{"formula": "a 4-atom Al cluster on bare CoSi2(111), ending in a Si-Co-Si trilayer", "case": "lowest heaped or upright form", "xc": "r²SCAN+rVV10", "smallest Al-Al separation within the cluster [Å]": 2.54, "shortest distance to a surface Co atom [Å]": 2.38, "net Bader charge of the cluster [e]": 2.75, "net spin magnetization of the cluster by Hirshfeld partitioning [μ_B]": 0.0, "adhesion energy relative to the free cluster frozen in its supported geometry (positive = bound) [eV]": 8.68}